- InCs$_2$Sb$_2$ (Pnma): HSE06 calculated E$_g$ (direct) 1.26 eV
- SnPd$_2$Tm (Fm$\bar{3}$m): r2SCAN intermediate-to-maximum principal plasma frequency ratio 1, solar absorptance of a flat surface 43 %, visible light transmission (VLT) at 10 nm film thickness 36 %, localized surface plasmon resonance quality factor −ε$_1$/ε$_2$ at 633 nm 0.48, 633 nm reflectivity 60 %, 633 nm reflectivity contrast between light polarizations 0 points
- SrN$_4$ (Pnma): r2SCAN maximum local magnetic moment 0.18 Bohr magnetons, magnetization 0.00 T, energy of the lowest non-ferromagnetic order relative to the ferromagnetic state -45 meV per magnetic atom
- (10$\bar{1}$2)-oriented Pt$_3$Ti$_5$ surface (P6$_3$/mcm): PBEsol E$_{vac}$ − E$_F$ 4.19 eV